MACE-MPA-0 (machine-learned potential) run on Nb2IrPdSi2 (Pmc21, orthorhombic), substitutional Ge impurity at the Si site (site 1 of 2), on 1 of 8 sublattice sites finished: energy of substitution = 0.78 eV
r2SCAN run on hexagonal Fe3Sn, substitutional Cr impurity at the Fe site, on 1 of 18 sublattice sites finished: mean density of states in a window of roughly ±0.4 eV centred on EF = 0.595 states/eV per atom, spin polarization around the Fermi energy = -24.66 %, total spin magnetic moment of the cell = 46.95 Bohr magnetons, largest local spin magnetic moment μ_spin = 2.785 Bohr magnetons
mBEEF run on ZrTiTe4 (P2/m), neutral N interstitial, 48-atom cell finished: mean density of states in a window of roughly ±0.4 eV centred on EF = 0.306 states/eV per atom
PBEsol run on ScV2 (I4/mmm, tetragonal) finished: ΘD (elastic) = 432.3 K